First-principles data

With RPBE on r²SCAN+rVV10 geometries, we obtain for a ferroelectric Pca2_1 HfO2(001) film sandwiched between W(110) electrodes under short-circuit conditions (8 cation planes thick, bcc W strained to fit the film, abrupt single-domain model, polarization counted from cubic fluorite, polarized from bottom to top, with one O moved from the film's outermost layer into the electrode at the top interface, one per 79 Å², neutral cell) (remark: the same calculation in r2SCAN+rVV10 missed its lab check) a reaction energy for oxygen transfer from the film into the electrode of 3.48 eV. Calculations on He trapped at a vacancy of Si in CoSi2 in Fm-3m (He next to 7 Si and 6 Co) with r²SCAN yield a minimum He-Si distance of 2.35 angstrom, a minimum He-Co distance of 2.57 angstrom and a He offset from the closest perfect-lattice Si position (a vacancy) of 2.22 angstrom. With r²SCAN, we obtain for an isolated [100] nanowire with a diameter of 1.58 nm, made of titanium trialuminide in I4/mmm (D022 structure, 48 atoms per repeat, as Al36Ti12, 300 K, current along the wire) (remark: not checked against measurements; magnetic here, unlike the bulk, perhaps spuriously; functionals differ widely on its moments) a ballistic conductance of 8.27 G₀, a ballistic Landauer conductance per cross-sectional area G/A of 0.326 ×10¹⁵ S/m², a (G_bal/A)/(G_bal/A)_bulk of 0.592, a conductivity relative to bulk at the same constant relaxation time of 0.281 and a relative contribution of the majority spin channel to the total ballistic conductance of 50 %. Calculations on the Cl_i defect in diamond cubic elemental silicon (charge 0, spin 1/2, about C2 symmetry, nucleus: Si with 4 Si at 2.30 to 2.38 Å, 2.37 Å from the atom with the most spin, mean of 2 alike) with HSE (remark: the cell is far too small for this state; sensitive to the k-mesh; the isotropic part lacks core polarization) yield a ²⁹Si isotropic hyperfine coupling constant of -19.2 MHz and an anisotropic part b of the silicon-29 hyperfine interaction (where A∥ = a + 2b) of -1.00 MHz. With r²SCAN, we obtain for an O atom (bonded to 2 In and 2 Ga; 3.49 Å from the defect) at interstitial H (charge +1; as a hydroxyl; nearest metals Ga at 2.6 Å, Ga at 2.6 Å, Ga at 2.7 Å, Ga at 3.1 Å and In at 3.3 Å) in amorphous In-Ga-O with In:Ga = 1:2 (remark: such values missed their lab check; a learned potential made the glass; includes a lasting rearrangement of the glass) a C_Q(¹⁷O) of 3.38 MHz and an electric field gradient asymmetry parameter of 0.29. Calculations on vacancy-mediated migration of osmium in rhenium in P63/mmc (on Re's site, paired with a vacancy of Re) with r²SCAN yield a Bader charge on Os at the saddle point of -0.42 e, a magnetic moment of Os at the transition state of 0 μ_B, a defect relaxation volume in the saddle-point configuration of -3.1 Å^3 and a shortest Os–Re separation in the transition-state geometry of 2.54 angstrom. Calculations on a BaZrO3-based perovskite alloy with 1 La on the Ba sublattice and 1 N on the O sublattice per 8 formula units (lowest arrangement found, stress-free, space group C2, pseudocubic axes a ≤ b ≤ c) with PBEsol on r²SCAN+rVV10 geometries (remark: not checked against measurements) yield an average barium Born charge along a of 2.72 e, an average Born effective charge of Ba along the b axis of 2.72 e, a mean Ba Born charge Z* parallel to the c axis of 2.79 e, an average lanthanum Born charge along a of 4.18 e, an average Born effective charge of La along the b axis of 4.18 e and a mean La Born charge Z* parallel to the c axis of 3.73 e. With rev-vdW-DF2//r²SCAN+rVV10, we obtain for the reaction N-W(NtBu)2(NMe2)* + N2H4 → N-W(NtBu)2(NHNH2)* + HNMe2 (co-reactant's ligand exchange; following N-H* + W(NtBu)2(NMe2)2 → N-W(NtBu)2(NMe2)* + HNMe2; the grafted W is bonded to one NH of the surface) on β-Si3N4(0001) slab with 6.0 NH2 and 6.0 NH surface sites per nm² (1.50 nm² cell) (remark: r2SCAN+rVV10 missed its lab check on barriers) an energy barrier relative to the adsorbed reactants of 1.05 eV, a barrier height measured from the separated reactants of 0.58 eV and an Ea,rev (from adsorbed products) of 0.81 eV. Calculations on a Ga atom (bonded to 4 O; 2.81 Å from the defect) at an O vacancy (charge +2; the missing O was bonded to 2 Ga and 1 Zn; nearest metals Zn at 2.4 Å, Ga at 2.5 Å, Ga at 2.8 Å, Ga at 2.9 Å and Zn at 3.3 Å) in amorphous Ga-Zn-O with Ga:Zn = 2:1 with LAK on r²SCAN geometries (remark: such values missed their lab check; a learned potential made the glass) yield a ⁷¹Ga quadrupole coupling constant (C_Q) of 17.8 MHz. With rev-vdW-DF2, we obtain for SiH2I2* dissociation to SiH2I* and I* on N(CH3)2-precovered (3.7 nm⁻²), Si-terminated C54-TiSi2(111) (1.36 nm² cell) (remark: the layer rearranges into a higher form than its reference, and a lower one may exist) an I-Si separation at the saddle point for the dissociating bond of 2.61 angstrom, a ν_imag of the transition state (magnitude, slab frozen) of 43 cm⁻¹, a total net Bader charge of the adsorbed species in the TS geometry of -0.26 e and a ZPE correction to the forward barrier of -0.04 eV. With optB88-vdW//rev-vdW-DF2, we obtain for loss of one CH3CH(CH2)CH3 ligand from adsorbed Al(CH3CH(CH2)CH3)3 to give adsorbed Al(CH3CH(CH2)CH3)2 and adsorbed CH3CH(CH2)CH3 on Al/Ni-terminated NiAl(110) carrying 1.8 CH2CHCH2 per nm² (1.64 nm² cell) (remark: the same calculation in rev-vdW-DF2 missed its lab check on clean surfaces' barriers; the barrier may be too high, as the path starts above the reactants' lowest state; the saddle has no imaginary mode on a rigid slab; the layer rearranges into a higher form than its reference, and a lower one may exist) an activation energy (Ea) relative to the adsorbed reactant state of 0.62 eV. With GGA-PBEsol, we obtain for the band of the skeletal bend at CH bonded to two C and Hf (mixed with the bend of CH bonded to two C and Hf; skeletal bend at Hf bonded to five C, N and two O; the higher in wavenumber of 2 such; 2 modes per cell) at the reacting site before the step O-Hf(C5H5)(NMe2)(OH)* + H2O → O-Hf(C5H5)(OH)2* + HNMe2 (earlier: HfCp(NMe2)3 binds at O-H and loses NMe2 as HNMe2, then H2O replaces the grafted group's NMe2 with OH, releasing HNMe2) on α-cristobalite SiO2(101) with 4.9 single silanols per nm² (1.6 nm² cell) (remark: such values missed their lab check in r2SCAN+rVV10) a harmonic vibrational frequency (intensity-weighted average) of 830 cm⁻¹. Calculations on an O atom (neighbours Ga at 1.83 Å (which has 4 O), Ga at 1.88 Å (4 O), Zn at 2.02 Å (4 O)) in amorphous In-Ga-Zn-O (In:Ga:Zn = 1:3:2) (defect-free, quenched sample 5, 1 eV broadening, energy scale calibrated to ZnO's measured peak) with r²SCAN with half a core hole (remark: not checked against measurements; a learned potential made the glass) yield an O K-edge XAS peak cross-section (1st of 2 peaks) of 1.19 Mb and an O K-edge XAS peak cross-section (peak 2 of 2) of 0.50 Mb. With HSE06 ΔSCF on r²SCAN+rVV10 geometries, we obtain for an Al atom (bonded to 2 C, and to F of the surface) of intact adsorbed AlEt3 on F-terminated m-HfO2(-111) (18.3 F nm⁻²) (coverage 0.76 per nm²) (remark: not checked against measurements; the surface is metastable, as it has a lower form; partly dissociated, with a bond stretched by over 18%; a bond of the surface opens) an Al 2p3/2 core-level shift relative to Al bonded to 3 C in gas-phase AlEt3 of 1.32 eV. Calculations on the Mn_Al defect in wurtzite aluminium nitride (net spin 3 μB at charge +1 and 4 μB at charge 0) with HISS (remark: such barriers missed their lab check, and real ones can be far lower) yield a non-radiative hole-capture barrier by Marcus theory, starting from charge state 0 of 0.11 eV. Calculations on a nearest-neighbor Si_Hf–Y_Hf pair in hafnon (hafnium(IV) silicate) (charge -2, spin 1/2, about C1 symmetry, nucleus: O with 1 Si at 1.59 Å and 1 Hf at 2.08 Å, 2.72 Å from the atom with the most spin) with DD-PBE0 on HSE06 geometries yield a Fermi contact hyperfine coupling a_iso of ¹⁷O of -64.0 MHz, an anisotropic ¹⁷O hyperfine coupling constant b (A∥ = a + 2b) of -5.29 MHz, a ¹⁷O nuclear quadrupole coupling e²Qq/h of -2.66 MHz and a spin-up minus spin-down electron count in the atom's Voronoi cell of 0.053 electrons.